DFT results

surface reaction Ni(CH$_{3}$)Cl_ads + H_ads → NiCl_ads + CH$_{4}$_ads on Al-terminated NiAl(100) by optB88-vdW//rev-vdW-DF2 (remark: the same calculation in rev-vdW-DF2 missed its lab check) -> E$_{a}$ relative to separately adsorbed reactants 1.18 eV
reaction Ru(tmm)(CO)3* + O* → Ru(CO)3* + CH2C(CH2)CH2O* on Ru(10-11), tmm: trimethylenemethane by r²SCAN+rVV10//rev-vdW-DF2 (remark: the same calculation in rev-vdW-DF2 missed its lab check; only an estimate, as no saddle converged) -> E$_{a}$ relative to separately adsorbed reactants 1.79 eV
step in which adsorbed CH$_{3}$OH and adsorbed I react to give adsorbed CH$_{3}$O and adsorbed HI on Mo(111) by optB88-vdW//rev-vdW-DF2 (remark: the same calculation in rev-vdW-DF2 missed its lab check; the top lies below the separated reactants or products) -> E$_{a}$ relative to separately adsorbed reactants 1.30 eV
the reaction HCl* + O* → OH* + Cl* on Si-terminated PtSi(011) (axes b < a < c) by optB88-vdW//rev-vdW-DF2 (remark: the same calculation in rev-vdW-DF2 missed its lab check; the surface itself rearranges) -> E$_{a}$ relative to separately adsorbed reactants 0.37 eV
surface step SiH$_{4}$* + Cl* → SiH$_{3}$* + HCl* on the Ni/Si-terminated NiSi(111) surface at a preadsorbed Cl coverage of 6.9 nm⁻², slab area 1.16 × 10⁻¹⁴ cm² per cell by r²SCAN+rVV10//rev-vdW-DF2 (remark: the same calculation in rev-vdW-DF2 missed its lab check on clean surfaces' barriers; the layer rearranges into a higher form than its reference, and a lower one may exist; the surface itself rearranges; DFT didn't follow the whole path) -> E$_{a}$ relative to separately adsorbed reactants 1.49 eV
surface reaction H$_{2}$(ads) + F(ads) → HF(ads) + H(ads) on Ir(211) bearing 14.6 preadsorbed F per nm², slab area 1.09 × 10⁻¹⁴ cm² per cell by r²SCAN+rVV10//rev-vdW-DF2 (remark: the same calculation in rev-vdW-DF2 missed its lab check on clean surfaces' barriers; the layer rearranges into a higher form than its reference, and a lower one may exist; the layer has a lower arrangement that the search missed; a lower minimum lies just before the saddle; the top lies below the separated reactants or products) -> E$_{a}$ relative to separately adsorbed reactants -0.25 eV
elementary step RhCl(CO)$_{2}$* + H* ⟶ Rh(CO)$_{2}$* + HCl* on H-precovered Rh(211) at 11.2 H per nm², slab area 1.07 × 10⁻¹⁴ cm² per cell by RPBE//rev-vdW-DF2 (remark: the barrier may be too low, as DFT didn't follow the whole path; DFT didn't follow the whole path) -> E$_{a}$ relative to separately adsorbed reactants 0.90 eV
reaction Cu(P(CH3)3)(acac)* + O* → Cu(P(CH3)3)* + CH3C(O)2CHC(CH3)O* on Cu(111), acac: acetylacetonate by RPBE//rev-vdW-DF2 (remark: the saddle is only one stage's, and another may be higher; DFT didn't follow the whole path) -> E$_{a}$ relative to separately adsorbed reactants 1.10 eV
the reaction Hf(N(CH3)2)3Cp(NH)* + H* → Hf(N(CH3)2)2Cp(NH)* + HN(CH3)2* on Hf/N-terminated HfN(100) by optB88-vdW//rev-vdW-DF2 (remark: the same calculation in rev-vdW-DF2 missed its lab check; a much lower path may exist; only an estimate, as no saddle converged) -> E$_{a}$ relative to separately adsorbed reactants 1.98 eV
Ni(TMEDA)Cl$_{2}$* + Al(C$_{2}$H$_{5}$)$_{2}$* → Ni(TMEDA)Cl* + Al(C$_{2}$H$_{5}$)$_{2}$Cl* on Al-terminated Ni$_{2}$Al$_{3}$(10$\bar{1}$1), tmeda: tetramethylethylenediamine by rev-vdW-DF2 (remark: this method missed its lab check) -> E$_{a}$ relative to separately adsorbed reactants 0.64 eV
the reaction AlH(CH3)2Cl* + Cu* → Al(CH3)2Cl* + CuH* on Al/Cu-terminated θ-CuAl2(101) by rev-vdW-DF2 (remark: this method missed its lab check; a bond is so stretched that an adsorbate may be little more than its pieces; the saddle has no imaginary mode on a rigid slab) -> E$_{a}$ relative to separately adsorbed reactants 0.33 eV
the reaction ScBr* + H* → Sc* + HBr* on Sc/Si-terminated ScSi(010) (axes c < a < b) by r²SCAN+rVV10//rev-vdW-DF2 (remark: the same calculation in rev-vdW-DF2 missed its lab check; the path's real top is probably higher; a lower minimum lies just before the saddle; only an estimate, as no saddle converged; the top lies below the separated reactants or products) -> E$_{a}$ relative to separately adsorbed reactants 3.40 eV